Formula, Case, Functional, Remark, Result
short-circuited TaN(111)/Pca2_1-Hf₀.₅Zr₀.₅O₂(001)/TaN(111) heterostructure with each electrode terminated by its Ta plane, "8 cation planes thick, ordered alloy, rock-salt TaN strained to fit the film, abrupt single-domain model, polarization counted from cubic fluorite, with 1/2 O removed and 1/2 F added for each outermost cation at its top interface, polarized toward the top interface", spin-polarized r2SCAN+rVV10 on geometries relaxed without spin, not checked against measurements; an electrode reconstructed; an electrode reconstructed in the reference capacitor; includes any change in the interface's reconstruction, "energy change from the stoichiometric interface (relative to O2 and F2 at 0 K, uncorrected) 0.16 eV per O replaced"
short-circuited TiN(111)/Pca2_1-ZrO₂(001)/TiN(111) heterostructure with each electrode terminated by its Ti plane, "8 cation planes thick, rock-salt TiN strained to fit the film, abrupt single-domain model, polarization counted from cubic fluorite, with 1/2 O removed and 1/2 N added for each outermost cation at its top interface, polarized toward the top interface", LDA on r2SCAN+rVV10 geometries, not checked against measurements; includes any change in the interface's reconstruction, "energy change from the stoichiometric interface (relative to O2 and N2 at 0 K, uncorrected) 1.77 eV per O replaced"